Within MACE-MPA-0 (machine-learned potential), W3AlC2 [P6_3/mmc] (+0.75% biaxial strain in the (0001) plane) is found to have an elastic strain energy of 1.587 meV per atom and an average in-plane normal stress (+ tensile, − compressive) of 2.737 GPa. Within MACE-MPA-0 (machine-learned potential), B1 NaF (+1.5% shear strain between [001] and [110]) is found to have an elastic strain energy of 0.261 meV per atom and a σ_shear of 0.415 GPa. ScAlO3 [R32] (-2.4% uniaxial strain along [0001]) was studied in rigid-ion Morse (force field), where its elastic strain energy equals 5.304 meV per atom and its uniaxial tensile stress (negative in compression) equals -6.927 GPa. ZnSiO3 [C2/m] (+3% uniaxial strain along [010]) was studied in PBE, where its elastic strain energy equals 6.855 meV per atom and its uniaxial tensile stress (negative in compression) equals 7.474 GPa. tetrataenite (NiFe) (-1% biaxial strain in the (001) plane) was studied in EAM (force field), where its elastic strain energy equals 0.913 meV per atom and its average in-plane normal stress (+ tensile, − compressive) equals -1.347 GPa. Within GFN1-xTB (tight binding), WMoS4 [P-3m1] (-2% biaxial strain in the (0001) plane) (remark: doubtful: it relaxed to a cell whose proportions differ from the given one's by over 8%) is found to have an elastic strain energy of 9.579 meV per atom and an average in-plane normal stress (+ tensile, − compressive) of -4.598 GPa. Within PET-OMat-S (machine-learned potential), layered perovskite Sr2RuO4 [I4/mmm] (+0.75% shear strain between [100] and [001]) is found to have an elastic strain energy of 0.132 meV per atom and a σ_shear of 0.434 GPa. Within rVV10, TiNbN2 [P4/mmm] (+1% uniaxial strain along [100]) (remark: doubtful) is found to have an elastic strain energy of 0.785 meV per atom. Within PBE, zinc-blende InSb (+2% uniaxial strain along [110]) is found to have an elastic strain energy of 2.214 meV per atom and a uniaxial tensile stress (negative in compression) of 0.990 GPa. Within PBEsol, ordered Ge2.5Si0.5N4 [Pm] (-1% biaxial strain in the (100) plane) is found to have an elastic strain energy of 2.716 meV per atom and an average in-plane normal stress (+ tensile, − compressive) of -3.634 GPa. Within SevenNet-l3i5 (machine-learned potential), Na4MgTe2Cl2 [I4/mmm] (-2.25% uniaxial strain along [110]) is found to have an elastic strain energy of 1.200 meV per atom and a uniaxial tensile stress (negative in compression) of -0.653 GPa. Within SevenNet-l3i5 (machine-learned potential), chalcopyrite LiInTe2 (+1.5% biaxial strain in the (001) plane) is found to have an elastic strain energy of 1.313 meV per atom and an average in-plane normal stress (+ tensile, − compressive) of 0.405 GPa. CaMgGe [F-43m] (-3% biaxial strain in the (111) plane) was studied in PBE, where its elastic strain energy equals 12.30 meV per atom and its average in-plane normal stress (+ tensile, − compressive) equals -2.577 GPa. InAlGa2O6 [Cm] (+2.4% uniaxial strain along [100]) was studied in PBEsol, where its elastic strain energy equals 1.045 meV per atom and its uniaxial tensile stress (negative in compression) equals 1.191 GPa. Ta2NbN3 [Cm] (-2% biaxial strain in the (001) plane) was studied in SevenNet-0 (machine-learned potential), where its elastic strain energy equals 15.09 meV per atom and its average in-plane normal stress (+ tensile, − compressive) equals -11.30 GPa. ordered Ge0.5Si0.5O2 [C222_1] (+1% biaxial strain in the (010) plane) was studied in PBEsol, where its elastic strain energy equals 0.405 meV per atom and its average in-plane normal stress (+ tensile, − compressive) equals 0.436 GPa.